formula, system, functional, result
gaseous V(OiPr)3⁺, "doublet, cation of: triisopropoxovanadium", ωB97X-D3(BJ), zero-point energy 8.095 eV
gaseous Si(NH3)⁺, "doublet, cation of: amminesilicon", ωB97X-D3(BJ), zero-point energy 1.015 eV; lowest harmonic wavenumber 325 cm-1; highest harmonic wavenumber 3502 cm-1